scalar-relativistic CCSD(T) gives a neutral He atom interacting with a neutral Xe atom in vacuum (lowest electronic state found, relative to the separated-atom limit) (remark: the same calculation in r2SCAN missed its lab check on noble gases' repulsion below 80 eV) a two-body interaction energy at 2.8 Å separation of 0.089 eV, a two-body interaction energy at 3 Å separation of 0.036 eV and a two-body interaction energy at 3.25 Å separation of 0.008 eV. r2SCAN meta-GGA gives an O atom (bonded to 1 In, 1 Ga and 1 Zn; to 2 In, 1 Ga and 1 Zn without the defect; 3.40 Å from the defect) at an O vacancy (charge +2; the missing O was bonded to 3 In; nearest metals In at 2.4 Å, In at 2.6 Å, In at 2.9 Å, Zn at 3.1 Å and In at 4.0 Å) in a-InGaZnO$_{4}$ at a low density of 4.75 g/cm³ (remark: such values missed their lab check; a learned potential made the glass) a ¹⁷O quadrupole coupling C_Q (eQV_zz/h) of -3.57 MHz and an asymmetry parameter of the nuclear quadrupole interaction of 0.81.